4H-SiC, ruthenium interstitial (Ru_i), spin magnetic moments of 1 and 0 μB in charge states +1 and 0, respectively, metastable in charge state +1
functional: DD-r2SCAN
remark: one charge is never the lowest (negative U)
ΔQ (+1/0): 1.12 amu^½ Å
maximum atomic displacement between charge states +1 and 0: 0.08 Å

monoclinic ZrO2 (P2_1/c, no. 14), lead on the zirconium site (Pb_Zr), N↑ − N↓ equivalent to 1 μB at q = +1 and 0 μB at q = 0
functional: HSE06
ΔQ (+1/0): 2.63 amu^½ Å
maximum atomic displacement between charge states +1 and 0: 0.25 Å

cubic diamond (C), substitutional silicon atom adjacent to a monovacancy (Si_C–V_C), N↑ − N↓ equivalent to 1 μB at q = +1 and 2 μB at q = 0
functional: HISS
ΔQ (+1/0): 0.48 amu^½ Å
maximum atomic displacement between charge states +1 and 0: 0.07 Å

GaN, arsenic on the nitrogen site adjacent to fluorine on the nitrogen site (As_N–F_N), spin magnetic moments of 0 and 1 μB in charge states +2 and +1, respectively, metastable in charge state +2
functional: HISS
remark: one charge is never the lowest (negative U)
ΔQ (+2/+1): 4.43 amu^½ Å
maximum atomic displacement between charge states +2 and +1: 0.64 Å

rhombohedral LaAlO3 (R-3c), N on O's site, net spin 0 μB at charge +3 and 1 μB at charge +2, in a metastable form at charge +3
functional: HISS
remark: one charge is never the lowest (negative U)
ΔQ (+3/+2): 7.62 amu^½ Å
maximum atomic displacement between charge states +3 and +2: 1.18 Å

wurtzite BeO (P6_3mc, no. 186), beryllium-site vacancy (V_Be), N↑ − N↓ equivalent to 3 μB at q = +1 and 2 μB at q = 0
functional: DD-r2SCAN
ΔQ (+1/0): 1.04 amu^½ Å
maximum atomic displacement between charge states +1 and 0: 0.16 Å

tetragonal SrTiO3, titanium-site vacancy (V_Ti), spin magnetic moments of 0 and 1 μB in charge states 0 and -1, respectively, metastable in charge state 0
functional: DD-r2SCAN
remark: a lower electronic state was found; one charge is never the lowest (negative U); one charge would lose its carrier to a band; depends on the cell's size; may include a distortion of the host itself
ΔQ (0/-1): 3.88 amu^½ Å
maximum atomic displacement between charge states 0 and -1: 0.52 Å

HfZrO4 (Pc, no. 7), sulfur on the oxygen site (S_O), O site, 2 Hf + 2 Zr neighbours at a mean 2.19 Å, net moment 1 μB at charge +5 and 0 μB at charge +4, metastable form at charge +4
functional: HISS
remark: it has rearranged away from the named sites; one charge is never the lowest (negative U); an unsure charge correction; a lower structure may be missing
ΔQ (+5/+4): 6.83 amu^½ Å
maximum atomic displacement between charge states +5 and +4: 0.90 Å